Simulation summary

According to rev-vdW-DF2, the reaction Rh(EtCp)(cod)* → Rh(cyclo[C(CHCH3)CHCHCHCH])(cod)* + H* on Rh(211) precovered with 11.2 H per nm² (1.78 nm² cell, cod: 1,5-cyclooctadiene) (remark: this method missed its lab check on clean surfaces' barriers; an adsorbate's ring lies on the surface, and has nearly left its metal) has an activation barrier relative to the adsorbed reactant of 0.68 eV. At the rev-vdW-DF2 level, the reaction Al(C2H5)3* → Al(C2H5)2* + C2H5* on Al-terminated γ-TiAl(110) precovered with 6.6 C2H5 per nm² (in-plane cell area 1.37 nm²) (remark: the barrier may be too high, as the path starts above the reactants' lowest state; the saddle has no imaginary mode on a rigid slab; the surface itself rearranges; the layer rearranges into a higher form than its reference, and a lower one may exist; may include a further rebuilding of the surface) shows a d_TS(Al-C), breaking bond of 2.56 angstrom, a q_ads(TS), net Bader charge of -0.77 e and a change in forward activation energy on including zero-point energy of 0.07 eV. At the r²SCAN level, a Ga atom (neighbours O at 1.81, 1.86 and 1.88 Å; nearest metal Zn at 2.68 Å; 1.88 Å from the defect) with the most spin in its sphere at an O vacancy holding one H (charge 0; as H on metal; the missing O was bonded to 1 In, 1 Ga and 1 Zn; nearest metals Ga at 1.9 Å, Zn at 1.9 Å, In at 2.5 Å, Ga at 2.6 Å and In at 2.9 Å) in glassy InGaZnO4 (remark: not checked against measurements; a learned potential made the glass; it may ionize in a larger cell; this method's Ga and In couplings were 30 to 70% too small in two measured radicals; the isotropic part lacks core polarization; this form is never the stable one in HSE06) shows a ⁶⁹Ga Fermi-contact hyperfine constant of 1987 MHz, a principal ⁶⁹Ga hyperfine coupling constant of smallest magnitude of 1910 MHz, a principal ⁶⁹Ga HFCC (middle in magnitude) of 1912 MHz and a principal ⁶⁹Ga hyperfine coupling constant of largest magnitude of 2139 MHz. According to PBEsol on HSE06 geometries, an osmium dopant on a titanium site (OsTi) in rutile titanium dioxide (space group P4_2/mnm, tetragonal) (charge 0, spin 1, about D2h symmetry, nucleus: Ti with 6 O at 1.92 to 1.97 Å, 3.59 Å from the atom with the most spin, mean of 4 alike) (remark: hardly checked against measurements for such a metal) has an isotropic hyperfine parameter a for ⁴⁷Ti of 0.47 MHz and an axial component of the ⁴⁷Ti hyperfine tensor, (A∥ − a_iso)/2 of 0.12 MHz. At the r²SCAN level, a Zn atom (bonded to 4 O at 1.94 to 2.02 Å) (the lower in coupling of 2 such) in Ga-Zn-O in the amorphous phase (Ga:Zn at. ratio 1:5) (pristine, quenched model 6) (remark: such values missed their lab check; a learned potential made the glass) shows a ⁶⁷Zn NMR quadrupolar coupling parameter C_Q of 10.4 MHz and an asymmetry parameter of the nuclear quadrupole interaction of 0.57. According to RPBE on r²SCAN geometries, a cadmium dopant on an aluminum site (CdAl) in purple plague (space group Fm-3m, cubic) (remark: not checked against measurements) has a solution energy of Cd relative to bulk Cd and bulk Al of 0.69 eV. At the PBEsol on HSE06 geometries level, the complex formed by a zirconium dopant on an aluminum site and a germanium dopant on an aluminum site (ZrAl–GeAl) in w-aluminum nitride (charge -1, spin 1/2, about Cs symmetry, nucleus: Zr with 4 N at 2.01 to 2.28 Å and 1 Ge at 2.60 Å, part of the defect and with the most spin) (remark: hardly checked against measurements for such a metal; much of the isotropic part may be the PAW potential's error; the isotropic part is numerically unsure by about 3 MHz; the orbital term is left out, and may be large; the isotropic part lacks core polarization) shows an isotropic component of the ⁹¹Zr hyperfine tensor of 40.6 MHz. At the r²SCAN+rVV10 level, the band of the bend of OH bonded to Si (the lower in wavenumber of 2 such; one mode per cell) at the reacting site after the step Ge-O-H* + Hf(NMe2)4 → Ge-O-Hf(NMe2)3* + HNMe2 (earlier: GeCl4 binds at O-H and loses Cl as HCl, then H2O replaces the grafted group's Cl with OH, releasing HCl (three times)) on hydroxylated α-cristobalite SiO2(101) (single silanols, 4.9 OH/nm²) (in-plane cell area of 1.6 nm²) (remark: not checked against measurements; the product may have lower forms) shows a surface-normal component of the infrared intensity per cell of 1.2 km/mol. According to r²SCAN, the complex formed by a nitrogen dopant on an oxygen site and a hafnium dopant on an yttrium site (NO–HfY) in cubic yttrium oxide (charge state -1, C1 symmetry) has a N–Hf bond length at the defect of 2.034 angstrom and a total spin magnetic moment of 1 μ_B. According to r²SCAN, the 12 non-hydroxyl O atoms (those within 4 Å of the defect) at interstitial H (charge -1; as a hydroxyl; nearest metals Zn at 2.4 Å, Zn at 2.5 Å, In at 2.9 Å, Zn at 3.0 Å and In at 3.1 Å) in In-Zn-O in the amorphous phase (In:Zn at. ratio 1:2) (remark: not checked against measurements; a learned potential made the glass; it may ionize in a larger cell; metals trap two of the electrons, and in HSE06 such forms are almost never as stable as charge +1; includes a lasting rearrangement of the glass; without the cell's charged background, about 0.2 eV higher per unit of positive charge) has a mean O 1s binding energy shift in the initial-state approximation, relative to the same atoms without the defect of -0.07 eV. At the HSE06 level, a rhenium dopant on a magnesium site (ReMg) in ZnMgO2 (space group Pmc2_1, orthorhombic) (alloy with an ordered atomic arrangement) (remark: spin-orbit coupling matters here, and is left out; less sure for a partly filled d or f shell; the host's gap may be too narrow) shows a (+4/+3) CTL above the VBM of 0.69 eV, a (+4/+3) CTL below the CBM of 3.18 eV, a (+3/+2) CTL above the VBM of 2.05 eV and a (+3/+2) CTL below the CBM of 1.82 eV. At the PBEsol on r²SCAN geometries level, dissolved Ag in niobium disilicide (space group P6_222, hexagonal) (rich limits from the elemental reference phases or the onset of spontaneous vacancy formation, neglecting secondary compound phases) (remark: the same calculation in r2SCAN missed its lab check) shows an equilibrium E_a for Si-vacancy-assisted diffusion from the ground-state site, Nb-rich of 2.52 eV and a Q (V_Si mechanism, equilibrium, Si-rich, from the most stable site) of 4.07 eV. According to one-shot HSE06 on r²SCAN+rVV10 orbitals and geometries, a free-standing (011) film of 8 cation layers cut from polar orthorhombic (Pca21) HfO2 (polar axis c, with 3 H2O taken up on each face and 1 × (H⁺ taken off on the positive face and H⁺ added on the negative face) per 37 Å² cell) (remark: not checked against measurements; the bare film is only metastable; some molecules are loosely bound and turn easily; sensitive to the arrangement of H) has an IP − IP_bare (each from the bulk valence band edge and averaged over both faces) of 0.23 eV. At the r²SCAN-D4/SMD//B3LYP-D4 with 12 explicit outer waters level, the reaction [VO(C6H5O2)(OH)(H2O)2]⁺ + C6H6O2 ⇌ [VO(C6H5O2)2(H2O)2]⁺ + H2O in aqueous solution (ligand, in any protonation state: catecholate) (remark: not checked against measurements, and ωB97M-V/SMD's mean absolute error on binding constants is 2.5 log units) shows a common logarithm of the reaction equilibrium constant at 25 °C of -0.1. At the LAK on r²SCAN geometries level, heavily Ge-doped diamond (Fd-3m, doping concentration 2.8 × 10²¹ cm⁻³, 1.56% of C lattice sites) (neutral dopants arranged periodically, fixed undoped r2SCAN cell, without spin-orbit interaction) (remark: not checked against measurements) shows an electron–dopant scattering potential (rms matrix element × cell volume) for states 0.88 Å⁻¹ apart and 0.00 eV from the band edge of 17 eV Å³. At the PBE0-D3(BJ)//ωB97X-D3(BJ) level, the gas-phase dissociative ionization e⁻ + AsMe2(NHtBu) → AsMe2⁺ + NHtBu + 2 e⁻ (remark: not checked against measurements) shows a thermodynamic threshold (T = 0 K) of 10.47 eV. According to r²SCAN+rVV10, vacancy-compensated Mg-doped Hf0.5Zr0.5O2 in the antipolar Pbca structure, 6.25% Mg on cation sites, 3.12% V_O on O sites (ε_xx = ε_yy = 0% referred to the polar phase's (001) plane, this phase's own lowest-energy orientation, one SQS realization, Hf15Zr15Mg2O62) has a cell volume normalised by the number of cation sites of 33.40 Å3 and an in-plane film stress, averaged over the two in-plane directions (tensile > 0) of 2.3 GPa. According to HISS, a gold dopant on a zinc site (AuZn) in zinc blende ZnS (space group F-43m, cubic) (μ_tot(q = 0) = 1 μB, μ_tot(q = -1) = 0 μB) has a mass-weighted atomic displacement between the relaxed 0 and -1 charge states of 3.83 amu^½ Å and a maximum ionic displacement between the 0 and -1 charge states of 0.20 angstrom. At the HSE06 on r²SCAN geometries level, the 24 In atoms in amorphous In-Ga-Zn oxide (In:Ga:Zn = 2:1:3) (defect-free, quenched sample 7) (remark: such values missed their lab check, which had only other elements; a learned potential made the glass) shows a mean absolute C_Q(¹¹⁵In) (all sites) of 218 MHz, a mean absolute ¹¹⁵In quadrupolar coupling constant C_Q over the 13 sites coordinated by 5 O atoms of 236 MHz and a mean absolute ¹¹⁵In quadrupolar coupling constant C_Q over the 11 sites coordinated by 6 O atoms of 197 MHz. At the rev-vdW-DF2 level, the band of the rock of CH3 bonded to N (the 2nd highest in wavenumber of 4 such; one mode per cell) at the reacting site after the step SiMe2(NMe2)2 → SiMe2(NMe2)* + NMe2* on bare α-Al2O3(0001) (1.4 nm² cell) (remark: such values missed their lab check in r2SCAN+rVV10; other bonds also changed, which the equation doesn't show; the product may have lower forms) shows a harmonic vibrational frequency of 1205 cm^-1. According to PBEsol ΔSCF on r²SCAN geometries, Si on Al's site next to Te on As's site in zinc-blende AlAs (space group F-43m) (charge 0, atom: Al with 3 As at 2.44 to 2.45 Å and 1 Te at 2.64 Å, 2.6 Å from the defect) (remark: such values missed their lab check, which had only other elements; one k-point can split like atoms by about 0.3 eV) has a change in aluminum 2p binding energy from its perfect-crystal value of 0.12 eV. At the LAK on r²SCAN geometries level, a Ga atom (bonded to 4 O; 3.40 Å from the defect) (the higher in coupling of 2 such) at an O vacancy (charge +2; the missing O was bonded to 1 In, 1 Ga and 1 Zn; nearest metals Ga at 1.9 Å, Zn at 2.1 Å, In at 3.0 Å, In at 3.1 Å and In at 3.4 Å) in a-InGaZnO (In:Ga:Zn = 1:2:1) (remark: such values missed their lab check; a learned potential made the glass; the structure isn't a minimum in HSE06; includes a lasting rearrangement of the glass) shows a ⁷¹Ga NMR quadrupolar coupling parameter C_Q of 20.3 MHz. At the r²SCAN ΔSCF level, an In atom (with a share of the trapped electrons; neighbours O at 2.12, 2.12, 2.23 and 2.23 Å; nearest metal In at 2.88 Å; 3.61 Å from the defect) at an O vacancy (charge 0; the missing O was bonded to 3 In; nearest metals In at 2.1 Å, In at 2.2 Å, In at 2.8 Å, In at 3.6 Å and In at 3.6 Å) in a-InGaZnO (In:Ga:Zn = 10:1:1) (remark: not checked against measurements; a learned potential made the glass; it may ionize in a larger cell; includes a lasting rearrangement of the glass) shows a ΔE_B(In 3d) with respect to the pristine-film In average of -0.17 eV. According to LAK on r²SCAN geometries, the P-4m2 phase of GaAlAs2 with cadmium substituted for 3.12% of its gallium atoms (3.4×10²⁰ dopants per cm³) (periodically doped ordered alloy, neutral impurities, r2SCAN cell parameters from before doping, excluding SOC) (remark: not checked against measurements) has a hole Fermi energy E_v − E_F of the undoped host at equal hole density in the rigid-band approximation of 0.120 eV and a D(E_F) for rigid bands of the pure host at matched hole density of 4.6e+21 per eV per cm³.